[r²SCAN+rVV10] Sr2GaSbO6 (I4/m), (100) surface: E_surf = 1.62 J/m²